| crystal | case | theory | remark | result |
|---|---|---|---|---|
| a-HfO2 with a surface OH coverage of 6.7 per nm² | reaction SiMe2(tBu)(NMe2) → SiMe2(tBu)* + NMe2* (with further changes of bonds; SiMe2(tBu)(NMe2) = (tert-butyl)(dimethylamino)dimethylsilane), slab cell with a surface area of 1.19 nm² | r²SCAN+rVV10 | one patch of a glass that a learned potential made | q_Bader of the reacting Hf atom at the transition state 2.71 e; q_Bader of the reacting O atom at the transition state -1.41 e; q_Bader of the reacting Si atom at the transition state 2.94 e; q_Bader of the reacting N atom at the transition state -1.33 e |
| hydroxylated α-cristobalite SiO2(101) (4.9 OH/nm², single silanols) | etch step (*O)3HfF + HCl(g) → (*O)2HfClF···*OH (HCl adding across the Hf-O back bond; Hf in place of the reacting Si atom), 1.63 nm² slab model | r²SCAN+rVV10 | charges from the smooth valence density | QTAIM charge of the reacting Hf atom in the transition state 2.64 e; QTAIM charge of the reacting O atom in the transition state -1.45 e; QTAIM charge of the reacting Cl atom in the transition state -0.47 e; QTAIM charge of the reacting H atom in the transition state 0.46 e |
| pristine Cu(111) | reaction Hf(NMe2)4 → Hf(NMe2)3* + NMe2* (Hf(NMe2)4 = tetrakis(dimethylamido)hafnium) at a full inhibitor layer of acetylacetone (enol) (bound by Hacac → C5H7O2* + ½ H2; 2.7 per nm²), less one molecule per cell,, slab cell with a surface area of 1.48 nm² | r²SCAN+rVV10 | the inhibitors move aside, over an unknown barrier | q_Bader of the reacting Hf atom at the transition state 2.28 e; q_Bader of the reacting N atom at the transition state -1.14 e |
| pristine Ru(0001) | reaction HfCl4 → HfCl3* + Cl* at a full inhibitor layer of (dimethylamino)trimethylsilane (bound by SiMe3(NMe2) → SiC5H14N* + ½ H2; 1.9 per nm²), less one molecule per cell,, slab cell with a surface area of 1.57 nm² | r²SCAN+rVV10 | - | q_Bader of the reacting Hf atom at the transition state 2.04 e; q_Bader of the reacting Cl atom at the transition state -0.58 e |
| pristine W(110) | reaction HfI4 → HfI3* + I* at a full inhibitor layer of trimethoxy(propyl)silane (bound by Si(nPr)(OMe)3 → SiC5H13O2* + CH2O* + ½ H2; 2.0 per nm²), less one molecule per cell,, slab cell with a surface area of 1.48 nm² | r²SCAN+rVV10 | the reference layer relaxed to a lower form | q_Bader of the reacting Hf atom at the transition state 1.71 e; q_Bader of the reacting I atom at the transition state -0.47 e |
| (0001) surface of β-Si3N4 terminated by NH2 (6.0 nm⁻²) and NH (6.0 nm⁻²) | etch step (*N)2(*NH)Hf(NH2) + HF(g) + H2O(g) → (*N)2(*NH)HfF + H2O(g) + NH3(g) (HF replacing NH2, with H2O as the proton's relay; Hf in place of the reacting Si atom; the site also has a dative bond to *NH), 1.50 nm² slab model | r²SCAN+rVV10 | the saddle covers only a later part of the step; the saddle may be that of another motion; charges from the smooth valence density | QTAIM charge of the reacting Hf atom in the transition state 2.46 e; QTAIM charge of the reacting N atom in the transition state -1.28 e; QTAIM charge of the reacting F atom in the transition state -0.78 e; QTAIM charge of the reacting O atom in the transition state -1.35 e |